Calculations on CrPtS4 in P2/m (-1.5% [001] uniaxial strain) with rev-vdW-DF2 yield a calculated band gap of 0.00 eV. With TPSS, we obtain for TaWSe4 in P-6m2 (+1.5% [11-20] uniaxial strain) a calculated band gap of 0.00 eV. Calculations on AgCu4In in P-6m2 with TPSS yield a calculated band gap of 0.00 eV. With LDA, we obtain for YGa2AlN4 in Cm a calculated band gap of 1.63 eV. With HSE06@PBE, we obtain for hexagonal germanium dioxide (under uniaxial strain of +1.5% in the [1-100] direction, other dimensions fixed) a calculated band gap of 5.26 eV. When unstrained GeO2 (hexagonal, quartz type, P3121) is measured, the band gap is 6.6 eV. Calculations on CuInO2 (copper indium oxide) in R3m with HSEsol yield a calculated band gap of 0.00 eV. With revTPSS, we obtain for iron phosphate-II (+2% isotropic strain within the (001) plane) a calculated band gap of 0.00 eV. With PBEsol, we obtain for layered α-lithium aluminate a calculated band gap of 6.16 eV. With r2SCAN, we obtain for a 2D form of O3Br a calculated band gap of 1.29 eV. Calculations on ZrSiO4 (zirconium silicate) in F-43m with r2SCAN yield a calculated band gap of 5.43 eV. In experiments on ZrSiO4 (amorphous), the band gap is 6.0 eV. With PBEsol, we obtain for Ga6P2As3Sb in Cm a calculated band gap of 0.23 eV. Calculations on GaP (gallium phosphide) in R-3m with HSE06@PBE yield a calculated band gap of 1.47 eV. In experiments on GaP (phase not stated), the band gap is 2.26 eV (near room temperature). With LDA, we obtain for CuAu-ordered InGaP2 in P-4m2 a calculated band gap of 0.81 eV. Experiment gives InGaP2 (phase not stated) a band gap of 1.8 eV. Calculations on In3AlGa2N6 in P31m with PBE0@PBE yield a calculated band gap of 2.27 eV. Calculations on zinc-blende ZnS in F-43m (-1.2% isotropic strain within the (001) plane) with GW (G0W0@LDA) yield a calculated band gap of 3.40 eV. In experiments on unstrained ZnS (zinc blende, F-43m), the band gap is 3.7 eV. Calculations on W4MoN5 in Cm with PBE yield a calculated band gap of 0.00 eV.